Calculated properties

With HSE06 on r2SCAN geometries, we obtain for an In atom (bonded to 6 O; to 5 O without the defect; 3.80 Å from the defect) at interstitial H (charge -1; as H on metal; nearest metals Ga at 1.6 Å, Zn at 1.7 Å, Ga at 3.1 Å, Ga at 3.1 Å and Ga at 3.1 Å) in InGaZnO4 (amorphous, low density, 5.53 g/cm³) (remark: such values missed their lab check, which had only other elements; a learned potential made the glass; usually not the lowest form at this charge) a ¹¹⁵In quadrupolar coupling constant C_Q of 290 MHz.

With HSE06 on r2SCAN geometries, we obtain for an In atom (bonded to 7 O; to 5 O without the defect; 2.31 Å from the defect) at interstitial H (charge -1; as a hydroxyl; nearest metals In at 2.3 Å, Zn at 2.3 Å, In at 2.4 Å, In at 2.5 Å and In at 2.9 Å) in amorphous In-Zn oxide (In:Zn = 2:1) (remark: such values missed their lab check, which had only other elements; a learned potential made the glass; it may ionize in a larger cell; metals trap two of the electrons, and in HSE06 such forms are almost never as stable as charge +1; includes a lasting rearrangement of the glass) a ¹¹⁵In quadrupolar coupling constant C_Q of -307 MHz.

Calculations on an In atom (bonded to 5 O; 2.84 Å from the defect) at interstitial H (charge -1; as a hydroxyl; nearest metals Zn at 2.5 Å, In at 2.6 Å, In at 2.8 Å, In at 2.9 Å and In at 2.9 Å) in a-In-Zn-O (cation ratio In:Zn = 5:1) with r2SCAN meta-GGA (remark: such values missed their lab check, which had only other elements; a learned potential made the glass; it may ionize in a larger cell; metals trap two of the electrons, and in HSE06 such forms are almost never as stable as charge +1; includes a lasting rearrangement of the glass; the sign means little, as η is near 1) yield a ¹¹⁵In quadrupolar coupling constant C_Q of -327 MHz and a quadrupolar asymmetry of 0.96.

Calculations on an In atom (bonded to 6 O at 2.10 to 2.57 Å) in amorphous In-Ga-Zn oxide (In:Ga:Zn = 2:2:1) (defect-free, quenched sample 8) with r2SCAN meta-GGA (remark: such values missed their lab check, which had only other elements; a learned potential made the glass) yield a ¹¹⁵In quadrupolar coupling constant C_Q of -173 MHz and a quadrupolar asymmetry of 0.87.